compound & system & method & remark & result \\
\hline
the reaction Rh(PF3)* → Rh* + PF3* on Rh(100) & - & harmonic transition-state theory on optB88-vdW//rev-vdW-DF2 & the same calculation in rev-vdW-DF2 missed its lab check on barriers; a ligand is bound by another atom than usual; the saddle is mainly another motion than the bond's breaking & log10 of the forward rate constant in s⁻¹ (200 °C) 12.0; log10 of the forward rate constant in s⁻¹ (300 °C) 12.0; log10 of the forward rate constant in s⁻¹ (400 °C) 12.0 \\
surface reaction Al(CH2CHCH2)(CH3)2_ads → Al(CH2CHCH2)(CH3)_ads + CH3_ads on Ni2Al3(10-11), Al termination & - & harmonic transition-state theory on r²SCAN+rVV10//rev-vdW-DF2 & the same calculation in rev-vdW-DF2 missed its lab check on barriers & log10 of the forward rate constant in s⁻¹ (200 °C) 8.6; log10 of the forward rate constant in s⁻¹ (300 °C) 9.2; log10 of the forward rate constant in s⁻¹ (400 °C) 9.7; log10 of the backward rate constant in s⁻¹ (300 °C, per site at unit coverages) 5.7; log10 of the reaction probability per collision from the gas (300 °C) 0.0 \\
HCHO* → HCO* + H* on Ru(0001) precovered with 2.0 CH2CHCHCH2/nm² & 1.02 nm² cell & harmonic transition-state theory on RPBE//rev-vdW-DF2 & - & log10 of the forward rate constant in s⁻¹ (200 °C) 11.7; log10 of the forward rate constant in s⁻¹ (300 °C) 12.0; log10 of the forward rate constant in s⁻¹ (400 °C) 12.2 \\
the reaction Pt(cyclo[C(CH2)CHCHCHCH])(CH3)3* → Pt(CH3)3* + cyclo[C(CH2)CHCHCHCH]* on Pt(111) & - & harmonic transition-state theory on RPBE//rev-vdW-DF2 & an adsorbate's ring lies on the surface, and has nearly left its metal & log10 of the forward rate constant in s⁻¹ (200 °C) 12.9; log10 of the forward rate constant in s⁻¹ (300 °C) 12.8; log10 of the forward rate constant in s⁻¹ (400 °C) 12.8 \\
the reaction AlH3(N(CH3)3)* → AlH2(N(CH3)3)* + H* on Mo(110) precovered with 2.3 (Cp) per nm² & 1.75 nm² cell & harmonic transition-state theory on r²SCAN+rVV10//rev-vdW-DF2 & the same calculation in rev-vdW-DF2 missed its lab check on clean surfaces' barriers; it may split as it lands; may be too fast, as any rise to the separated fragments isn't counted & log10 of the forward rate constant in s⁻¹ (200 °C) 12.5; log10 of the forward rate constant in s⁻¹ (300 °C) 12.7; log10 of the forward rate constant in s⁻¹ (400 °C) 12.8 \\
reaction Sc(Me-amd)Cp2* → ScCp2* + Me-amd* on Al/Sc-terminated Al3Sc(111) precovered with 6.9 H per nm² & 2.03 nm² cell, Me-amd: N,N'-dimethylacetamidinate & harmonic transition-state theory on optB88-vdW//rev-vdW-DF2 & the same calculation in rev-vdW-DF2 missed its lab check on clean surfaces' barriers; the search may have missed a lower arrangement of the layer; only an estimate, as no saddle converged; may be too fast, as any rise to the separated fragments isn't counted; further bonds break past the saddle & log10 of the forward rate constant in s⁻¹ (200 °C) -0.7; log10 of the forward rate constant in s⁻¹ (300 °C) 1.3; log10 of the forward rate constant in s⁻¹ (400 °C) 2.7 \\
reaction Co(EtCp)2* → Co(EtCp)* + (EtCp)* on Si-terminated CoSi2(111) precovered with 5.4 Cl per nm² & 1.49 nm² cell & harmonic transition-state theory on RPBE//rev-vdW-DF2 & includes a transfer of charge that depends on the cell, and is probably overstated; the saddle has no imaginary mode on a rigid slab; DFT didn't follow the whole path; the saddle is mainly another motion than the bond's breaking; may be too fast, as any rise to the separated fragments isn't counted & log10 of the forward rate constant in s⁻¹ (200 °C) -25.5; log10 of the forward rate constant in s⁻¹ (300 °C) -19.0; log10 of the forward rate constant in s⁻¹ (400 °C) -14.4 \\
the reaction CH3CHCHC* → CH2CHCHC* + H* on Al/Cu-terminated η2-CuAl(001) (axes b < c < a) & - & harmonic transition-state theory on optB88-vdW//rev-vdW-DF2 & the same calculation in rev-vdW-DF2 missed its lab check on barriers & log10 of the forward rate constant in s⁻¹ (200 °C) 3.5; log10 of the forward rate constant in s⁻¹ (300 °C) 5.2; log10 of the forward rate constant in s⁻¹ (400 °C) 6.3; log10 of the backward rate constant in s⁻¹ (300 °C, per site at unit coverages) 3.4 \\
reaction Ni(Me-amd)* → Ni* + Me-amd* on Ni/Si-terminated NiSi(010) (axes b < a < c) & Me-amd: N,N'-dimethylacetamidinate & harmonic transition-state theory on optB88-vdW//rev-vdW-DF2 & the same calculation in rev-vdW-DF2 missed its lab check on barriers; the barrier may be too low, as DFT didn't follow the whole path & log10 of the forward rate constant in s⁻¹ (200 °C) 8.3; log10 of the forward rate constant in s⁻¹ (300 °C) 9.2; log10 of the forward rate constant in s⁻¹ (400 °C) 9.8; log10 of the backward rate constant in s⁻¹ (300 °C, per site at unit coverages) 6.8 \\
reaction cyclo[CCHCHCHCH]* → cyclo[CCCHCHCH]* + H* on Si-terminated PtSi(011) (axes b < a < c) precovered with 12.7 Pt per nm² & 1.58 nm² cell & harmonic transition-state theory on r²SCAN+rVV10//rev-vdW-DF2 & the same calculation in rev-vdW-DF2 missed its lab check on clean surfaces' barriers; the surface itself rearranges; the layer rearranges into a lower form than its reference; an adsorbed state may be short-lived; the layer has a lower arrangement that the search missed; counts from the reactant's rearranged layer; the top may be too high, as its layer is in a higher form than the reactant's; the layer is metastable & log10 of the forward rate constant in s⁻¹ (200 °C) 4.5; log10 of the forward rate constant in s⁻¹ (300 °C) 6.0; log10 of the forward rate constant in s⁻¹ (400 °C) 7.2 \\
dissociation of adsorbed SiCl3I into adsorbed SiCl3 and I on Mo/Si-terminated tetragonal MoSi2(110) & - & harmonic transition-state theory on RPBE//rev-vdW-DF2 & - & log10 of the forward rate constant in s⁻¹ (200 °C) 9.5; log10 of the forward rate constant in s⁻¹ (300 °C) 10.0; log10 of the forward rate constant in s⁻¹ (400 °C) 10.4; log10 of the backward rate constant in s⁻¹ (300 °C, per site at unit coverages) 5.6; log10 of the reaction probability per collision from the gas (300 °C) -0.6 \\
Al(dmap)Cl2(ads) → AlCl2(ads) + dmap(ads) on Al-terminated NiAl(100) & dmap: 1-dimethylamino-2-propoxide & harmonic transition-state theory on rev-vdW-DF2 & this method missed its lab check on barriers; only an estimate, as no saddle converged; further bonds break past the saddle & log10 of the forward rate constant in s⁻¹ (200 °C) -0.4; log10 of the forward rate constant in s⁻¹ (300 °C) 2.1; log10 of the forward rate constant in s⁻¹ (400 °C) 4.0; log10 of the backward rate constant in s⁻¹ (300 °C, per site at unit coverages) 3.3; log10 of the reaction probability per collision from the gas (300 °C) 0.0 \\
dissociation of adsorbed Hf(NH3)Cl into adsorbed Hf(NH2)Cl and H on the Hf/N-terminated HfN(100) surface & - & harmonic transition-state theory on optB88-vdW//rev-vdW-DF2 & the same calculation in rev-vdW-DF2 missed its lab check on barriers; the barrier may be too low, as DFT didn't follow the whole path & log10 of the forward rate constant in s⁻¹ (200 °C) 10.7; log10 of the forward rate constant in s⁻¹ (300 °C) 11.0; log10 of the forward rate constant in s⁻¹ (400 °C) 11.1; log10 of the backward rate constant in s⁻¹ (300 °C, per site at unit coverages) -6.1 \\
reaction Ru(Me-amd)2(CO)2* → Ru(Me-amd)(CO)2* + Me-amd* on Al/Ru-terminated RuAl(110) & Me-amd: N,N'-dimethylacetamidinate & harmonic transition-state theory on rev-vdW-DF2 & this method missed its lab check on barriers & log10 of the forward rate constant in s⁻¹ (200 °C) 7.3; log10 of the forward rate constant in s⁻¹ (300 °C) 8.4; log10 of the forward rate constant in s⁻¹ (400 °C) 9.2; log10 of the backward rate constant in s⁻¹ (300 °C, per site at unit coverages) -0.3; log10 of the reaction probability per collision from the gas (300 °C) 0.0 \\
splitting of surface-bound CH3CH2I into surface-bound C2H5 and I on the iridium (111) surface already carrying 1.9 cyclopentadienyl ligands per square nanometer & 1.61 nm² cell & harmonic transition-state theory on rev-vdW-DF2 & this method missed its lab check on clean surfaces' barriers; the layer has a lower arrangement that the search missed; further bonds break past the saddle & log10 of the forward rate constant in s⁻¹ (200 °C) 10.8; log10 of the forward rate constant in s⁻¹ (300 °C) 11.2; log10 of the forward rate constant in s⁻¹ (400 °C) 11.5; log10 of the backward rate constant in s⁻¹ (300 °C, per site at unit coverages) -0.4 \\
reaction Zr(MeCp)2* → Zr(MeCp)* + (MeCp)* on Si-terminated ZrSi2(021) (axes c < a < b) & - & harmonic transition-state theory on rev-vdW-DF2 & this method missed its lab check on barriers; DFT didn't follow the whole path & log10 of the forward rate constant in s⁻¹ (200 °C) 1.1; log10 of the forward rate constant in s⁻¹ (300 °C) 3.2; log10 of the forward rate constant in s⁻¹ (400 °C) 4.7; log10 of the backward rate constant in s⁻¹ (300 °C, per site at unit coverages) -0.1 \\
transfer of one hydrogen atom from SiH3CH3* to the surface, leaving SiH2CH3*, on CoSi(100) (Co/Si-terminated, 3.4 preadsorbed CO/nm²) & 1.17 nm² cell & harmonic transition-state theory on r²SCAN+rVV10//rev-vdW-DF2 & the same calculation in rev-vdW-DF2 missed its lab check on clean surfaces' barriers; the slab's lower magnetic state isn't used & log10 of the forward rate constant in s⁻¹ (200 °C) 11.0; log10 of the forward rate constant in s⁻¹ (300 °C) 11.4; log10 of the forward rate constant in s⁻¹ (400 °C) 11.7; log10 of the backward rate constant in s⁻¹ (300 °C, per site at unit coverages) 9.5; log10 of the reaction probability per collision from the gas (300 °C, if the layer doesn't block it) 0.0 \\
reaction HfCpCl2* → HfCpCl* + Cl* on Si-terminated HfSi(210) (axes b < c < a) & - & harmonic transition-state theory on RPBE//rev-vdW-DF2 & - & log10 of the forward rate constant in s⁻¹ (200 °C) 4.7; log10 of the forward rate constant in s⁻¹ (300 °C) 6.0; log10 of the forward rate constant in s⁻¹ (400 °C) 7.0 \\
the reaction ZrCpCl* → Zr(Cp)* + Cl* on Al-terminated D023-ZrAl3(110) & - & harmonic transition-state theory on rev-vdW-DF2 & this method missed its lab check on barriers & log10 of the forward rate constant in s⁻¹ (200 °C) 7.4; log10 of the forward rate constant in s⁻¹ (300 °C) 8.4; log10 of the forward rate constant in s⁻¹ (400 °C) 9.1; log10 of the backward rate constant in s⁻¹ (300 °C, per site at unit coverages) 7.4 \\
adsorbed Si3H8 reacting with adsorbed I to give adsorbed SiH3SiH2SiH2 plus adsorbed HI on the Si-terminated (10-12) surface of TaSi2 precovered with 6.5 I per nm² & 1.53 nm² cell & harmonic transition-state theory on optB88-vdW//rev-vdW-DF2 & the same calculation in rev-vdW-DF2 missed its lab check on clean surfaces' barriers; the surface itself rearranges; an adsorbed state may be short-lived; it may split as it lands; the barrier may be too high, as the path starts above the reactants' lowest state; the layer rearranges into a higher form than its reference, and a lower one may exist; the search may have missed a lower arrangement of the layer; a lower path, on which other bonds change too, may exist & log10 of the forward rate constant in s⁻¹ (200 °C, per site at unit coverages) -13.6; log10 of the forward rate constant in s⁻¹ (300 °C, per site at unit coverages) -9.3; log10 of the forward rate constant in s⁻¹ (400 °C, per site at unit coverages) -6.2 \\
surface decomposition of Mo(OH)Cl4* to MoOCl4* + H* on the Si termination of Mo5Si3(110) & - & harmonic transition-state theory on optB88-vdW//rev-vdW-DF2 & the same calculation in rev-vdW-DF2 missed its lab check on barriers & log10 of the forward rate constant in s⁻¹ (200 °C) 5.7; log10 of the forward rate constant in s⁻¹ (300 °C) 7.0; log10 of the forward rate constant in s⁻¹ (400 °C) 7.9; log10 of the backward rate constant in s⁻¹ (300 °C, per site at unit coverages) 4.4 \\
the reaction Ti(CH3)2Cp2* → Ti(CH3)Cp2* + CH3* on Si-terminated C54-TiSi2(111) precovered with 8.8 Cl per nm² & 1.82 nm² cell & harmonic transition-state theory on rev-vdW-DF2 & this method missed its lab check on clean surfaces' barriers; the surface itself rearranges; the layer rearranges into a lower form than its reference; the barrier may be far too high, as the path may not begin at the reactant's lowest pose; counts from the reactant's rearranged layer; the top may be too high, as its layer is in a higher form than the reactant's; may include a further rebuilding of the surface; no saddle, and the path may rise further; may be too fast, as any rise to the separated fragments isn't counted & log10 of the forward rate constant in s⁻¹ (200 °C) 6.7; log10 of the forward rate constant in s⁻¹ (300 °C) 7.8; log10 of the forward rate constant in s⁻¹ (400 °C) 8.6 \\
the reaction Ti(CH3)Cl2* → Ti(CH3)Cl* + Cl* on N/Ti-terminated TiN(100) & - & harmonic transition-state theory on rev-vdW-DF2 & this method missed its lab check on barriers & log10 of the forward rate constant in s⁻¹ (200 °C) 2.0; log10 of the forward rate constant in s⁻¹ (300 °C) 3.8; log10 of the forward rate constant in s⁻¹ (400 °C) 5.0; log10 of the backward rate constant in s⁻¹ (300 °C, per site at unit coverages) 9.6 \\
the reaction W(C2H5)F* → WF* + C2H5* on W(110) & - & harmonic transition-state theory on rev-vdW-DF2 & this method missed its lab check on barriers & log10 of the forward rate constant in s⁻¹ (200 °C) 5.0; log10 of the forward rate constant in s⁻¹ (300 °C) 6.4; log10 of the forward rate constant in s⁻¹ (400 °C) 7.4; log10 of the backward rate constant in s⁻¹ (300 °C, per site at unit coverages) 6.1 \\
elementary step NiCl2(ads) → NiCl(ads) + Cl(ads) on CH3-precovered (7.6 nm⁻²) δ-Ni2Si(100) with Ni termination, indexed in the b < a < c setting & 1.05 nm² cell & harmonic transition-state theory on r²SCAN+rVV10//rev-vdW-DF2 & the same calculation in rev-vdW-DF2 missed its lab check on clean surfaces' barriers; the saddle has no imaginary mode on a rigid slab; the layer rearranges into a higher form than its reference, and a lower one may exist; the search may have missed a lower arrangement of the layer & log10 of the forward rate constant in s⁻¹ (200 °C) 9.7; log10 of the forward rate constant in s⁻¹ (300 °C) 10.2; log10 of the forward rate constant in s⁻¹ (400 °C) 10.5; log10 of the reaction probability per collision from the gas (300 °C, if the layer doesn't block it) 0.0 \\